DFT results

trigonal CdZn4Te5 (space group No. 156), temperature: 300, mass of: Cd, mass: 24.3
functional: Boltzmann equation in the hybrid HSE06, with Cd's mass set to 24.3
relative coherence contribution to the lattice thermal conductivity at 300 K (BTE, HSE06, mass of one element modified): 1.70 %
HSE06-BTE ratio of four-phonon to total scattering for heat-conducting modes at T = 300 K, with the mass of one atomic species altered: 17.3 %
MFP above which phonons carry half of the heat at 300 K (HSE06 Boltzmann transport, mass of one element altered): 263.9 nm
a-axis lattice thermal conductivity at 300 K (BTE, HSE06, atomic mass of one element modified): 10.09 W m⁻¹ K⁻¹
κph,b (300 K, HSE06 BTE, modified mass for one atomic species): 10.09 W m⁻¹ K⁻¹
c-axis κL at 300 K (HSE06, phonon BTE, one element's mass modified): 7.18 W m⁻¹ K⁻¹

hexagonal BaGa(BO3)F2 (space group No. 176), temperature: 300, mass of: Ba, mass: 23.0
functional: Boltzmann equation in the hybrid HSE06, with Ba's mass set to 23
relative coherence contribution to the lattice thermal conductivity at 300 K (BTE, HSE06, mass of one element modified): 14.19 %
HSE06-BTE ratio of four-phonon to total scattering for heat-conducting modes at T = 300 K, with the mass of one atomic species altered: 11.8 %
MFP above which phonons carry half of the heat at 300 K (HSE06 Boltzmann transport, mass of one element altered): 14.4 nm
a-axis lattice thermal conductivity at 300 K (BTE, HSE06, atomic mass of one element modified): 2.21 W m⁻¹ K⁻¹
κph,b (300 K, HSE06 BTE, modified mass for one atomic species): 2.21 W m⁻¹ K⁻¹
c-axis κL at 300 K (HSE06, phonon BTE, one element's mass modified): 2.10 W m⁻¹ K⁻¹

MgAu2O4 (space group I41/amd), temperature: 300, mass of: Au, mass: 63.5
functional: Boltzmann equation in the hybrid HSE06, with Au's mass set to 63.5
relative coherence contribution to the lattice thermal conductivity at 300 K (BTE, HSE06, mass of one element modified): 2.19 %
HSE06-BTE ratio of four-phonon to total scattering for heat-conducting modes at T = 300 K, with the mass of one atomic species altered: 9.8 %
MFP above which phonons carry half of the heat at 300 K (HSE06 Boltzmann transport, mass of one element altered): 61.9 nm
a-axis lattice thermal conductivity at 300 K (BTE, HSE06, atomic mass of one element modified): 42.70 W m⁻¹ K⁻¹
κph,b (300 K, HSE06 BTE, modified mass for one atomic species): 42.70 W m⁻¹ K⁻¹
c-axis κL at 300 K (HSE06, phonon BTE, one element's mass modified): 5.81 W m⁻¹ K⁻¹

rhombohedral Ca2Hf7O16 (space group No. 148), temperature: 300, grain: 20, mass of: Ca, mass: 87.6
functional: Boltzmann equation in the hybrid HSE06, with Ca's mass set to 87.6
relative coherence contribution to the lattice thermal conductivity at 300 K (BTE, HSE06, mass of one element modified): 15.28 %
HSE06-BTE ratio of four-phonon to total scattering for heat-conducting modes at T = 300 K, with the mass of one atomic species altered: 6.3 %
MFP above which phonons carry half of the heat at 300 K (HSE06 Boltzmann transport, mass of one element altered): 36.1 nm
a-axis lattice thermal conductivity at 300 K (BTE, HSE06, atomic mass of one element modified): 4.35 W m⁻¹ K⁻¹
κph,b (300 K, HSE06 BTE, modified mass for one atomic species): 4.35 W m⁻¹ K⁻¹
c-axis κL at 300 K (HSE06, phonon BTE, one element's mass modified): 4.13 W m⁻¹ K⁻¹

rhombohedral Zn3InGaO6 (space group No. 160), temperature: 300, mass of: In, mass: 300.0
functional: Boltzmann equation in the hybrid HSE06, with In's mass set to 300
relative coherence contribution to the lattice thermal conductivity at 300 K (BTE, HSE06, mass of one element modified): 1.22 %
HSE06-BTE ratio of four-phonon to total scattering for heat-conducting modes at T = 300 K, with the mass of one atomic species altered: 6.1 %
MFP above which phonons carry half of the heat at 300 K (HSE06 Boltzmann transport, mass of one element altered): 93.3 nm
a-axis lattice thermal conductivity at 300 K (BTE, HSE06, atomic mass of one element modified): 24.06 W m⁻¹ K⁻¹
κph,b (300 K, HSE06 BTE, modified mass for one atomic species): 24.06 W m⁻¹ K⁻¹
c-axis κL at 300 K (HSE06, phonon BTE, one element's mass modified): 9.16 W m⁻¹ K⁻¹

PbZn2SnN4 (space group Pmn21), temperature: 300, mass of: Sn, mass: 28.1
functional: Boltzmann equation in the hybrid HSE06, with Sn's mass set to 28.1
relative coherence contribution to the lattice thermal conductivity at 300 K (BTE, HSE06, mass of one element modified): 0.37 %
HSE06-BTE ratio of four-phonon to total scattering for heat-conducting modes at T = 300 K, with the mass of one atomic species altered: 4.9 %
MFP above which phonons carry half of the heat at 300 K (HSE06 Boltzmann transport, mass of one element altered): 499.3 nm
a-axis lattice thermal conductivity at 300 K (BTE, HSE06, atomic mass of one element modified): 35.13 W m⁻¹ K⁻¹
κph,b (300 K, HSE06 BTE, modified mass for one atomic species): 31.10 W m⁻¹ K⁻¹
c-axis κL at 300 K (HSE06, phonon BTE, one element's mass modified): 32.63 W m⁻¹ K⁻¹

Mg4GeSi (space group R-3m), temperature: 300, mass of: Ge, mass: 28.1
functional: Boltzmann equation in the hybrid HSE06, with Ge's mass set to 28.1
relative coherence contribution to the lattice thermal conductivity at 300 K (BTE, HSE06, mass of one element modified): 2.65 %
HSE06-BTE ratio of four-phonon to total scattering for heat-conducting modes at T = 300 K, with the mass of one atomic species altered: 8.0 %
MFP above which phonons carry half of the heat at 300 K (HSE06 Boltzmann transport, mass of one element altered): 23.8 nm
a-axis lattice thermal conductivity at 300 K (BTE, HSE06, atomic mass of one element modified): 10.41 W m⁻¹ K⁻¹
κph,b (300 K, HSE06 BTE, modified mass for one atomic species): 10.41 W m⁻¹ K⁻¹
c-axis κL at 300 K (HSE06, phonon BTE, one element's mass modified): 10.48 W m⁻¹ K⁻¹

SrCa2O3 (space group P-3m1), temperature: 300, mass of: Sr, mass: 40.1
functional: Boltzmann equation in the hybrid HSE06, with Sr's mass set to 40.1
relative coherence contribution to the lattice thermal conductivity at 300 K (BTE, HSE06, mass of one element modified): 2.80 %
HSE06-BTE ratio of four-phonon to total scattering for heat-conducting modes at T = 300 K, with the mass of one atomic species altered: 10.9 %
MFP above which phonons carry half of the heat at 300 K (HSE06 Boltzmann transport, mass of one element altered): 21.2 nm
a-axis lattice thermal conductivity at 300 K (BTE, HSE06, atomic mass of one element modified): 13.33 W m⁻¹ K⁻¹
κph,b (300 K, HSE06 BTE, modified mass for one atomic species): 13.33 W m⁻¹ K⁻¹
c-axis κL at 300 K (HSE06, phonon BTE, one element's mass modified): 15.17 W m⁻¹ K⁻¹